Simulation summary

| Formula | Space group | Theory | Fermi energy range ΔE_F between the two doping limits [eV] |
|---|---|---|---|
| Sn₂Ni₂NbSc | I-42d | derived from HSE06, and from the study of doping limits (r²SCAN, against HSE06's band edges) | 1.16 |